CrBaO4 (Cmcm) by r²SCAN => ΔEf -2.5 eV atom⁻¹; vs expt.: CrBaO4 (Pnma): formation enthalpy = -342.2 kcal/mol, or -2.473 eV/atom (298 K)
LaSrSi3 (Cmcm) by HSE (remark: doubtful: it includes the strain energy of another functional's geometry) => ΔEf -0.6 eV atom⁻¹
Li3Cu2Au4 (C2/m) by r²SCAN => θD from the mean sound velocity 222.5 K
AlMn3Sc2 (R-3m), Sc-site Mg (Mg_Sc), 1-in-8 replacement by HSE (remark: doubtful: the cell isn't fully relaxed) => D(E) averaged from about 0.4 eV below to about 0.4 eV above EF 0.496 states/eV per atom
Sc2NbSi2 (P4/mbm) by SevenNet-l3i5 (machine-learned potential) => bulk modulus K 125 GPa
Al2ZnO4 spinel (Fd-3m), Zn-site Ca (Ca_Zn), 1-in-8 replacement by HSE => computed largest energy gap near the Fermi level 6.009 eV, computed gap between the highest occupied and lowest unoccupied levels 6.009 eV
CuNi3Y2 (P63/mmc), (10-10) face, 8.8 Å thick by r²SCAN => surface energy 1.4 J/m2
Pt5Au (P4/mmm), Ga substituting for Pt (site 3 of 3), 1 in 20 by PET-OMat-S (machine-learned potential) => ΔE_sub -1.7 eV
KNaZnSe2, (001) film, about 8 Å thick (on the ordered crystal's own axes), with Te for the outermost Se by HISS => conduction band minimum below the vacuum level 2.4 eV
Mo6IrCu (Pm-3) by r²SCAN => D(E) averaged from about 0.4 eV below to about 0.4 eV above EF 0.973 states/eV per atom
Ga5InSe5S (Cm) by r²SCAN+D3(BJ)-ATM => computed energy gap 1.4 eV
Mo4W3 (I4/mmm), neutral W vacancy defect (Vac_W) (next to 8 Mo), W-rich limit, 35-atom supercell by SCAN+rVV10 (remark: doubtful: it includes the strain energy of another functional's geometry) => formation energy 3.4 eV
RhPt5Pd4 (P4/mmm) by r²SCAN => D(E) averaged from about 0.2 eV below to about 0.2 eV above EF 1.743 states/eV per atom
Rh4ZrHfMg2 (P4/mmm), Hf-site Ti (Ti_Hf), 1-in-4 replacement by r²SCAN => D(E) averaged from about 0.4 eV below to about 0.4 eV above EF 0.284 states/eV per atom
CsInBr3 (P-1), (001) surface, 8.7 Å film by r²SCAN => conduction band minimum below the vacuum level 2.7 eV
HfCoPt2 (P4/mmm), Au substituting for Pt, 25% Au by GGA-PBEsol => D(E) averaged from about 0.4 eV below to about 0.4 eV above EF 0.558 states/eV per atom, spin polarisation near the Fermi level -37.34 %, net spin magnetization integrated over the cell 0.711 μ_B, largest local magnetic moment (spin contribution) 0.428 μ_B
Pd3In (Pmmn), (100) surface, 9.2 Å film by mBEEF => work function φ 4.8 eV
CuMn2As2O8 (P-1), neutral O vacancy defect (Vac_O) (site 2 of 4), calculated in a cell of 26 atoms by r²SCAN => average outward movement of the atoms coordinating the defect site -0.087 Å, maximum host-atom displacement 0.321 Å
InAu2Ca (P63/mmc), (10-10) face, 12.2 Å thick by optB88-vdW (remark: doubtful: it includes the strain energy of another functional's geometry) => surface energy 1.1 J/m2
YPdAs2 (C2/m) by HSE => D(E) averaged from about 0.4 eV below to about 0.4 eV above EF 0.505 states/eV per atom
Cu2NiCo4 (R-3m), (11-20) face, 4.9 Å thick by GGA-PBEsol => D(E) averaged from about 0.2 eV below to about 0.2 eV above EF 0.973 states/eV per atom, spin polarisation near the Fermi level -61.82 %, largest local magnetic moment (spin contribution) 1.853 μ_B
Ga3In2ScN6 (P3m1) by GGA-PBEsol => computed largest energy gap near the Fermi level 0.561 eV, computed gap between the highest occupied and lowest unoccupied levels 0.561 eV
3R-NbSe2 (R3m), Cl substituting for Se (site 1 of 2), 1 in 32 by PET-MAD-S 1.6 (machine-learned potential) (remark: doubtful: it includes the strain energy of another functional's geometry) => ΔE_sub -0.9 eV
monoclinic ZrO2 (P21/c), Zr-site Pt (Pt_Zr), 1-in-8 replacement by HSE => ΔE_sub 10.4 eV